ZnAg2Br4 (space group I-4) by DFT (PBEsol) -> average volume per atom 28.1 Å³/atom
SnHfSi2O8 (space group C2/m) by DFT (r2SCAN) -> min. optical phonon freq. at Γ (imag. as negative) 96.12 cm⁻¹, mean κ_lat (T = 300 K) 12.48 W/m·K, Tr(κ_L)/3 at 300 K with zero isotopic mass variance 12.63 W/m·K
Zn2PBr (space group I-42d), -1.5% uniaxial strain parallel to [001] by DFT (PBEsol) -> total energy per atom referenced to zero strain 0.689 meV per atom, uniaxial stress (+ tensile, − compressive) -0.631 GPa
patronite VS4 (space group C2/c) by DSH -> calculated lowest direct bandgap 1.765 eV [lab value: band gap = 1.0 eV (approximate)]
Co3Ge (space group I4/mmm) by DFT (PBEsol) (remark: without LO-TO splitting) -> maximum zone-center phonon frequency (no LO-TO splitting) 295 cm⁻¹
CdMgAsO4F (space group C2/c) by B1WC -> calculated lowest direct bandgap 4.121 eV
Hf2PdN (space group R3m) by DFT (PBEsol) -> compression modulus 192 GPa
Li4CuNCl2 (space group Immm) by PET-OMat-S (machine-learned potential) -> formation energy from the elements -1.14 eV per atom
Cr2SiMoC4 (space group P3m1), constrained to the Ti2SiMoC4 lattice by DFT (PBEsol) -> magnetization M 0.50 μB per atom
TiHf2S3Se3 (space group P3m1) by B1WC -> calculated lowest direct bandgap 1.066 eV
CuAuSb2 (space group Amm2) by PET-OMat-S (machine-learned potential) -> formation energy from the elements 0.02 eV per atom
AlIr3Ti2 (space group P4/mmm) by PET-OMat-S (machine-learned potential) -> VRH shear modulus G 86.84 GPa, VRH-averaged elastic modulus E 230.2 GPa, C11 377.6 GPa, C12 116.2 GPa, C13 168.3 GPa, C33 317.8 GPa